Calculated properties

La$_{8}$Ga$_{2}$Ge [C2/m, No. 12] by DFT-r2SCAN (remark: metallic, and in good metals electrons carry most of the heat) → Pugh's ductility index (B/G) 3.16, longitudinal sound velocity 2.91 km/s, transverse sound velocity 1.37 km/s, average speed of sound 1.55 km/s, Debye temperature (Θ$_{D}$) 147 K, glass limit of κ$_{lat}$ 0.32 W/m-K
Fe$_{2}$CoSi [Immm, No. 71] by DFT-r2SCAN (remark: metallic, and in good metals electrons carry most of the heat) → Pugh's ductility index (B/G) 1.98, longitudinal sound velocity 6.61 km/s, transverse sound velocity 3.63 km/s, average speed of sound 4.05 km/s, Debye temperature (Θ$_{D}$) 540 K, glass limit of κ$_{lat}$ 1.5 W/m-K
K$_{2}$S (dipotassium sulfide) [Fm$\bar{3}$m, No. 225] by r2SCAN+rVV10 → Pugh's ductility index (B/G) 2.17, longitudinal sound velocity 4.32 km/s, transverse sound velocity 2.31 km/s, average speed of sound 2.58 km/s, Debye temperature (Θ$_{D}$) 239 K, glass limit of κ$_{lat}$ 0.48 W/m-K
MgRu$_{2}$P$_{2}$ [I4/mmm, No. 139] by DFT-r2SCAN (remark: metallic, and in good metals electrons carry most of the heat) → Pugh's ductility index (B/G) 2.35, longitudinal sound velocity 6.47 km/s, transverse sound velocity 3.37 km/s, average speed of sound 3.77 km/s, Debye temperature (Θ$_{D}$) 458 K, glass limit of κ$_{lat}$ 1.2 W/m-K